DFT results

DFT-PBEsol gives MoN (space group No. 194) (-2.4% biaxial strain in (0001), no Poisson relaxation) a density of states within about 0.2 eV of the Fermi energy of 0.347 states/eV per atom, a strain-induced change in total energy of 32.83 meV/atom and an average in-plane stress (tensile positive) of -23.73 GPa.
WC gives L12 Au3Li a density of states within about 0.2 eV of the Fermi energy of 0.292 states/eV per atom and a Fermi-surface average of v_F of 7.464 10⁵ m/s.
LAK gives BaPt5 (space group No. 191) a density of states within about 0.2 eV of the Fermi energy of 0.624 states/eV per atom.
LDA (VWN) gives GeSSe (space group No. 164) a density of states within about 0.2 eV of the Fermi energy of 0.221 states/eV per atom.
DFT (LDA) predicts that BInP2 (space group No. 156) has a density of states within about 0.2 eV of the Fermi energy of 0.105 states/eV per atom.
PBE+D3(BJ) gives SnReS2Se2 (space group P3m1) a density of states within about 0.2 eV of the Fermi energy of 0.466 states/eV per atom.
rSCAN gives hcp Fe (+1.5% strain applied along the [11-20] axis) (remark: doubtful) a density of states within about 0.2 eV of the Fermi energy of 1.214 states/eV per atom and a Fermi-surface average of v_F of 3.679 10⁵ m/s.
DFT-PBEsol gives C4CoSc3 (space group No. 71) ((001) biaxial strain, ε = +4.5%) a density of states within about 0.2 eV of the Fermi energy of 0.492 states/eV per atom, a strain-induced change in total energy of 51.49 meV/atom and an average in-plane stress (tensile positive) of 15.58 GPa.
rev-vdW-DF2 gives NiTe2 (space group P-3m1) (on the lattice of PdTe2) a density of states within about 0.2 eV of the Fermi energy of 0.568 states/eV per atom, a Fermi-surface average of v_F of 4.980 10⁵ m/s, a ħω_p,c of 4.285 eV, a directionally averaged resistivity–mean free path product of 14.53 10⁻¹⁶ Ω m², a bulk resistivity × MFP, basal plane of 13.73 10⁻¹⁶ Ω m² and a (ρλ)_c of 16.43 10⁻¹⁶ Ω m².
DFT-PBE predicts that CdCo4Fe2Si (space group No. 166) (remark: doubtful) has a density of states within about 0.2 eV of the Fermi energy of 0.294 states/eV per atom and a spin polarization near E_F of 50.21 %.
PW91 gives MoSi4Ti2Zr (space group No. 25) a density of states within about 0.2 eV of the Fermi energy of 0.596 states/eV per atom.
r²SCAN+rVV10 predicts that Zr2TiVSi4 (space group Pmm2) has a density of states within about 0.2 eV of the Fermi energy of 0.473 states/eV per atom.
DFT-PBE predicts that TaNbN2 (space group P-3m1) (+2.4% biaxial strain in the (0001) plane, other dimensions held) has a density of states within about 0.2 eV of the Fermi energy of 0.234 states/eV per atom, a strain-induced change in total energy of 29.50 meV/atom and an average in-plane stress (tensile positive) of 17.49 GPa.
DFT (LDA) gives CaCu5-type Cu5Sr a density of states within about 0.2 eV of the Fermi energy of 0.489 states/eV per atom.
DFT (LDA) gives CoFeSi4 (space group No. 166) ((0001) biaxial strain, ε = -1.2%) a density of states within about 0.2 eV of the Fermi energy of 0.588 states/eV per atom.
DFT-PBEsol predicts that SbBPAs (space group R3m) has a density of states within about 0.2 eV of the Fermi energy of 0.231 states/eV per atom and a Fermi-surface average of v_F of 12.80 10⁵ m/s.
r²SCAN+rVV10 gives Ru (space group No. 225) a density of states within about 0.2 eV of the Fermi energy of 1.027 states/eV per atom, a Fermi-surface average of v_F of 7.112 10⁵ m/s, an isotropic shear modulus μ (Hill approximation) of 195.9 GPa, a polycrystalline Young's modulus (Hill) of 493.4 GPa, an elastic stiffness c11 of 511.1 GPa and an elastic stiffness c12 of 257.6 GPa. In the lab, Ru (hcp, P63/mmc) shows a Young's modulus of 422 GPa. In the lab, Ru (hexagonal, P63/mmc) shows a shear modulus of 170 GPa (293 K).
DFT-PBE gives Hf (space group Fm-3m) a density of states within about 0.2 eV of the Fermi energy of 1.522 states/eV per atom and a Fermi-surface average of v_F of 4.346 10⁵ m/s.
AM05 predicts that NbO6Pb2Sn (space group No. 123) (at a pressure of 15 GPa) has a density of states within about 0.2 eV of the Fermi energy of 0.374 states/eV per atom.
DFT-PBEsol predicts that CHf2N (space group No. 166) ((0001) biaxial strain, ε = -2%) has a density of states within about 0.2 eV of the Fermi energy of 0.224 states/eV per atom, a Fermi-surface average of v_F of 9.009 10⁵ m/s and an average in-plane stress (tensile positive) of -12.21 GPa.
TPSS predicts that AuGeSc (space group No. 186) (at a pressure of 10 GPa) (remark: doubtful) has a density of states within about 0.2 eV of the Fermi energy of 0.218 states/eV per atom.
MS2 predicts that Al2O6PbTi (space group No. 164) has a density of states within about 0.2 eV of the Fermi energy of 0.425 states/eV per atom.
vdW-DF predicts that CoFe6Ni (space group No. 38) ((001) biaxial strain, ε = +1%) has a density of states within about 0.2 eV of the Fermi energy of 0.916 states/eV per atom, a spin polarization near E_F of -44.79 % and a maximum local spin moment of 2.561 Bohr magnetons.
DFT (LDA) gives Au3Sn (space group No. 187) a density of states within about 0.2 eV of the Fermi energy of 0.315 states/eV per atom and a Fermi-surface average of v_F of 11.35 10⁵ m/s.